{"formula": "ordered TiS₀.₅Se₁.₅", "sg": "Pm, monoclinic", "case": "ε_[100] = -1.5%, uniaxial", "xc": "rVV10", "volume per atom [Å³/atom]": 22}
{"formula": "Ba₂HfPtO₆", "sg": "Fm3̄m, cubic", "xc": "PBEsol", "volume per atom [Å³/atom]": 13}
{"formula": "Ca₅B₃O₉F", "sg": "Cm, monoclinic", "case": "under 2 GPa pressure", "xc": "DD-RSH-CAM", "calculated lowest direct band-gap energy E_dir [eV]": 8.566}
{"formula": "Mg₂Zn₂S₃Se", "sg": "Pm, monoclinic", "xc": "PBEsol", "formation energy per atom [eV per atom]": -1.1}